Computed values

compound  symmetry  system  method  remark  result
monoclinic hafnia  -  interstitial titanium, charge -1, spin 1/2, about C1 symmetry, nucleus: Ti with 6 O at 2.05 to 2.64 Å and 3 Hf at 2.51 to 2.79 Å, part of the defect and with the most spin  r2SCAN on HSE06 geometries  -  atomic spin population (Voronoi partitioning) 0.478 electrons
aqueous cleavage of the Si-Si bond of SiH2(OH)-SiH2BH3⁻ (a cluster model of boron-doped silicon) by OH⁻  -  3 additional explicit H₂O, etchant at 1 mol L⁻¹, associative reaction path  DLPNO-CCSD(T)/CBS//B3LYP-D4 plus ωB97M-V/SMD solvation  this method missed its lab check; the change with temperature is unreliable; continuum solvation is poor at so high a charge; B3LYP-D4 and ωB97M-V disagree, so the saddle may be misplaced  decadic logarithm of the Eyring–Polanyi rate per bond in s⁻¹ at 80 °C with etchant at 1 mol dm⁻³ -2.9
molybdenum disilicide  I4/mmm, No. 139  freestanding (001) thin film (t = 1.95 nm), 15 atomic layers, Si termination top and bottom, bulk-truncated d$_{12}$(Si–Mo) = 1.29 Å  PBEsol on rescaled r2SCAN geometries  not checked against measurements  energy per atom relative to the bulk crystal at 0 K 0.224 eV/atom; effective surface energy γ$_{eff}$ at 0 K (excess energy per nominal area) 2.63 J/m2
process ZrCl$_{2}$Br(g) + e⁻ → ZrCl$_{2}$(g) + Br⁺(g) + 2e⁻  -  -  PBE0-D3(BJ)//ωB97X-D3(BJ)  not checked against measurements  thermochemical onset at 0 K 16.31 eV